Computed values

We ran PBEsol ΔSCF on r2SCAN+rVV10 geometries on a C atom (in CH3; bonded to 3 H, and to Si of the surface) of reacted AlMe2(OiPr) (split into C4H10AlO (on Ni and Si) and CH3 (on Si)) on NiSi(010) (clean surface, Pnma indexing, b = shortest axis) (coverage 0.44 per nm²) (remark: not checked against measurements; the thin slab distorts; the surface is metastable, as it has a lower form; other products may be lower) and found that its C 1s core-level shift vs. C bonded to 3 H and Al in gaseous AlMe2(OiPr) (adsorbate-free surface work function added) is -1.25 eV.
When a C atom (in C2H8NOSi; bonded to 3 H and N; one of 2 alike) of the adsorbed product of the step O-SiH(NMe2)2* + H2O → O-SiH(NMe2)(OH)* + HNMe2 (earlier: SiH(NMe2)3 binds at O-H and loses NMe2 as HNMe2) on hydroxylated α-cristobalite SiO2(101) (single silanols, 4.9 OH/nm²) (coverage 0.61 per nm²) is calculated with HSE06 ΔSCF on r2SCAN+rVV10 geometries (remark: not checked against measurements; the product may have lower forms), the C 1s binding energy shift with respect to C bound to 3 H and one N in gaseous tris(dimethylamino)silane is 0.20 eV.
We ran RPBE ΔSCF on r2SCAN+rVV10 geometries on a C atom (bonded to 3 H and C) of intact adsorbed MeCHO on adsorbate-free Cu(111) (coverage 1.14 per nm²) (remark: not checked against measurements; the hole is probably overscreened in this small cell; a charge-transfer final state, so the main line may lie higher) and found that its core-level C 1s binding-energy shift (relative to C bonded to 3 H and C in gaseous MeCHO, after adding the adsorbate-free surface's work function) is -0.78 eV.
We ran PBEsol ΔSCF on r2SCAN+rVV10 geometries on a C atom (bonded to 3 F and C) of intact adsorbed CF3COOH on Ru(0001)-(2×2) with 0.25 ML of O in hcp sites (coverage 0.99 per nm²) (remark: not checked against measurements) and found that its chemical shift of the carbon 1s binding energy relative to C with 3 F and one C as neighbours in CF3COOH vapour after adding the work function of the surface without adsorbate is -1.74 eV.